Calculated properties

We ran r²SCAN on Ca2Cu(AsO4)2·2H2O (P21/c) and found that its theoretical energy band gap is 1.72 eV.
We ran r2SCAN+rVV10 shifted to the HSE06 gap on ordered Rb0.5Li1.5Te (C2/m) and found that its refractive index nearly perpendicular to (100) at a wavelength of 589 nm is 2.25, its refractive index for 589 nm light polarised parallel to the b-axis is 2.26 and its 589 nm refractive index for polarization 6° off the c-axis is 2.27.
We ran r²SCAN on Cu6Ga (R-3) and found that its reflectivity (450 nm) is 56 %, its reflectivity (550 nm) is 69 %, its reflectivity (633 nm) is 81 % and its reflectivity (650 nm) is 83 %.
We ran r²SCAN on Ti2FeGa (P4/mmm) and found that its cell volume per atom is 14.6 A^3/atom.
When Mn2Co5SnB2 (P4/mbm) is calculated with r²SCAN, the density of states at the Fermi level with spin-orbit coupling is 0.50 per eV per atom.
When Sr2PdPtN2 (Pmmm) is calculated with r²SCAN, the real part of the dielectric constant at a wavelength of 633 nm is 1.3 and the imaginary permittivity ε″ at 633 nm is 3.3.
We ran r2SCAN+U shifted to the HSE06 gap on Ca2Fe(BO3)2 (C2/m) and found that its refractive index n (λ → ∞) is 1.80, its high-frequency dielectric constant is 3.24, its refractive index n (λ = 589 nm) is 1.82, its Δn(λ → ∞) is 0.064, its double refraction for 589 nm light is 0.068 and its Abbe no. is 47.
When SnSb7 (Pm) is calculated with r2SCAN+rVV10, the second-order elastic constant C44 is 31.6 GPa, the second-order elastic constant C55 is 19.5 GPa, the second-order elastic constant C66 is 18.5 GPa, the second-order elastic constant C15 is 17.1 GPa, the second-order elastic constant C25 is 5.7 GPa and the second-order elastic constant C35 is 6.2 GPa.
We ran r2SCAN shifted to the HSE06 gap on BaWN3 (P21/c) and found that its theoretical energy difference ΔE (absorption onset minus band gap) is 0.07 eV, its absorption threshold for vertical transitions at α = 10 μm⁻¹ is 2.38 eV, its direct optical absorption coefficient α at λ = 589 nm is 0.00 per μm and its theoretical maximum power conversion efficiency of a 0.5 μm thick solar cell from direct absorption is 14.9 %.
When Ag2ReBr6 (R-3) is calculated with HSE06, the theoretical minimum direct energy gap is 2.39 eV.
When Tb2Au2In (P4/mbm) is calculated with r²SCAN, the shear modulus of elasticity is 33.5 GPa, the modulus of elasticity is 89.4 GPa, the ν is 0.33, the ρ_calc is 11.7 g/cm3, the B is 90.1 GPa and the universal anisotropic index is 0.45.
We ran r²SCAN on LaPd15Bi4 (P4/mmm) and found that its interband ε2 at 0.5 eV is 78, its interband ε2 at 0.75 eV is 42, its interband ε2 at 1 eV is 32, its interband ε2 at 1.25 eV is 25, its interband ε2 at 1.5 eV is 24 and its interband ε2 at 2 eV is 31.